Calculations on iridium incorporated on the silicon sublattice (Ir_Si) in zinc-blende SiGe (ordered-alloy cell, N↑ − N↓ equivalent to 0 μB with defect charge +1 and 1 μB with defect charge 0) with DFT-HSE06 (remark: from an extrapolated curve; such barriers missed their lab check, and real ones can be far lower) yield an electron capture barrier Eb (classical, CCD, initial charge state q = +1) of 0.45 eV.

With rev-vdW-DF2, we obtain for the band of the skeletal bend at CH bonded to two C and two Mo (mixed with the skeletal bend at C bonded to two C, Mo and N; the higher in wavenumber of 2 such; one mode per cell) at the reacting site after the step aniline → NHPh* + H* (aniline dissociates at a bond to H) on bare Mo(110) surface (1.1 nm² surface cell) (remark: such values missed their lab check in r2SCAN+rVV10; the product may have lower forms) a harmonic vibrational frequency of 538 1/cm.

Calculations on the Cu_Co-C_i pair in Co (Fm-3m, cubic) (108-site supercell, pair separation 3.95 Å, 1 common host neighbor, C coordinated by 6 Co) with DFT-r2SCAN yield a change in total relaxation volume on association of the two defects of 0.3 Å3, a greatest distance moved by a host atom of 0.12 Å, a net Bader charge of copper of -0.15 e, a closest Cu-Co contact of 2.44 Å, a distance of the copper atom from its nominal lattice position of 0.02 Å and a net Bader charge of carbon of -0.96 e.

With r2SCAN+rVV10 on rev-vdW-DF2 geometries, we obtain for an ordered monolayer of the phosphonic acid C6H7O3P (R-PO(OH)2 → RPO3H* + ½ H2, R = phenyl) on bare Ni(111) (3.85 molecules per nm², 2 per cell) (remark: this kind of calculation missed its lab check; such changes were mostly too negative) a ΔΦ of -1.82 eV.

Calculations on a Ga atom (bonded to 4 O; 3.89 Å from the defect) (the higher in coupling of 2 such) at an O vacancy holding one H (charge +1; as H on metal; the missing O was bonded to 1 In and 2 Zn; nearest metals Zn at 1.9 Å, Zn at 1.9 Å, In at 2.8 Å, Ga at 3.2 Å and Ga at 3.4 Å) in amorphous phase of In-Ga-Zn-O with 1:1:2 cation stoichiometry with HSE06 on r2SCAN geometries (remark: such values missed their lab check; a learned potential made the glass) yield a ⁷¹Ga quadrupolar coupling constant C_Q of 29.9 MHz.

Calculations on an O atom (bonded to 3 In at 2.06 to 2.13 Å) in amorphous In-Zn oxide (In:Zn = 2:1) (defect-free, quenched sample 8) with DFT-r2SCAN (remark: such values missed their lab check; a learned potential made the glass) yield a ¹⁷O C_Q of 3.84 MHz and a ηQ of 0.33.

Calculations on the hafnium–silicon complex (Hf_Al–Si_Al) in corundum (Al2O3) (charge +1, spin 1/2, about C3 symmetry, nucleus: Al with 6 O at 1.83 to 2.05 Å, 3.37 Å from the atom with the most spin, mean of 3 alike) with DFT-HSE06 (remark: this charge is never the stable one; the isotropic part lacks core polarization) yield a ²⁷Al Fermi contact coupling A_iso of 3.86 MHz and a ²⁷Al anisotropic hyperfine constant b (A∥ = a + 2b) of 0.51 MHz.

Calculations on Sn on Ga's site at the As core of the perfect 60° dislocation in GaAs (F-43m) (Burgers vector 1/2⟨110⟩, line along ⟨110⟩, glide plane (111), core structure: glide set, with a 5/7 ring and a single period, one defect per 16.0 Å of line) with HSE06 on r2SCAN geometries (remark: the same calculation in r2SCAN missed its lab check in Si; includes the potential of a charged line, which depends on the cell) yield a binding energy to the dislocation (positive = attractive) at a Fermi level 0.17 eV above the VBM of 0.25 eV and a binding energy to the dislocation (positive = attractive) at a Fermi level 1.08 eV above the VBM of 0.30 eV.

With RPBE on rescaled r2SCAN geometries, we obtain for the V_Co–O complex in CoSi2 (Fm-3m, cubic) (O uptake from H2O with H2 evolution, at a site bordered by 2 Si, counting the cost of creating the vacancy by moving one Co to its elemental phase) (remark: not checked against measurements) a solution energy without ZPE correction of 2.71 eV and a heat of solution with the ZPE correction calculated in r2SCAN of 2.49 eV.

With r2SCAN-D4//ωB97X-D3(BJ), we obtain for an intermediate of the gas-phase ligand exchange Ru(EtCp)(dmpd) + AlCl3 → Ru(EtCp)Cl + Al(dmpd)Cl2 (singlet, with both the old and the new bonds; dmpd: 2,4-dimethylpentadienyl) (remark: not checked against measurements) an enthalpy minus the summed enthalpies of the isolated reactants, all at 298 K of -62.8 kJ mol⁻¹.

With DFT-r2SCAN, we obtain for Ge/Ce co-doped tetragonal ZrO2 (P42/nmc) with 6.25% Ge and 6.25% Ce on the cation sites (zero stress, one Zr28Ge2Ce2O64 special quasirandom structure (SQS)) (remark: the same calculation in r2SCAN+rVV10 missed its lab check) a mean static k value at fixed strain of 33.1, a minimum principal static dielectric constant (clamped, constant strain) of 30.7, an intermediate principal value of the clamped static dielectric tensor of 31.0 and a largest principal static relative permittivity ε^S of 37.6.

Calculations on a surface O atom (bonded to H and Si, and to Sc of the adsorbate; 0.2 Å above the adsorbate-free surface's top heavy atom) beside intact adsorbed Sc(MeCp)3 on SiO2(101) (α-cristobalite, single SiOH: 4.9 nm⁻²) (θ = 0.61 nm⁻²) with r2SCAN+rVV10 (remark: partly dissociated, with a bond stretched by over 18%) yield a r(O-H) of 0.97 Å, a r(O-Si) of 1.65 Å and a bond length between surface O and adsorbate Sc of 2.34 Å.

With r2SCAN on r2SCAN+rVV10 geometries, we obtain for an F atom (bonded to Pt of the surface; F-surface Pt 1.95 Å) of reacted ClF3 (split into ClF (on Pt) and 2 × F (on Pt)) on pristine Pt(111) (θ = 0.94 nm⁻²) (remark: other products may be lower) an initial-state Bader charge of F (no core hole) of -0.55 e, a final-state partial charge on F from Bader analysis, including the charge of the core hole of 0.01 e and an adsorbate Bader electron gain in the core-hole state (overstates charge transfer) of 0.51.

With DFT-PBEsol, we obtain for Zn₁ on CH3-passivated Si(111) (one CH3 per top Si atom) (remark: the same calculation in r2SCAN+rVV10 missed its lab check on metal adatoms) an adsorption energy from the free atom, in one structure with a surface group's bond to H opened of 0.283 eV.

With r2SCAN + harmonic transition-state theory, we obtain for a Ge dangling bond (backed by three Si) near the interface of SiO2 on relaxed Si0.75Ge0.25(001) (0.5 Å into the Si0.75Ge0.25 from interface 2, total charge 0, reaction: Ge• + HF → Ge-F + H) (remark: one path at one site in one model; the released atom ends up bonded, not free; the products have a lower arrangement; only H's modes are counted, with one too many at the saddle; no tunnelling; not checked against measurements) a hydrogen/deuterium rate ratio of the back reaction at 125 °C of 1.3 and a hydrogen/deuterium rate ratio of the back reaction at 400 °C of 1.2.

With transition-state theory on rev-vdW-DF2//r2SCAN+rVV10, we obtain for the reaction GeCl2(g) + Cl* → GeCl3* (insertion in a surface bond) at a surface Ge atom on Ge(111)-Cl surface (1.25 nm² supercell) (remark: not checked against measurements) a log10(rate/s⁻¹) per free site from the gas at 1 Torr, 300 °C of -5.8, a log10(rate/s⁻¹) per free site from the gas at 1 Torr, 400 °C of -4.8, a log10(rate/s⁻¹) per free site from the gas at 1 Torr, 500 °C of -4.1, a log10 of the rate constant in s⁻¹ from the adsorbed state at 300 °C of 3.2, a log10 of the rate constant in s⁻¹ from the adsorbed state at 400 °C of 4.4 and a log10 of the rate constant in s⁻¹ from the adsorbed state at 500 °C of 5.3.